First-principles data

AuIn3As2S2 (P-4m2) by DFT-LDA → average volume per atom 25.2 Å^3/atom